Calculations on cubic Ti3InB (space group Pm-3m) with r2SCAN yield a bulk elastic modulus of 131 GPa.
Calculations on Zr4CuP (space group P4/mcc) with r2SCAN yield a bulk elastic modulus of 127 GPa.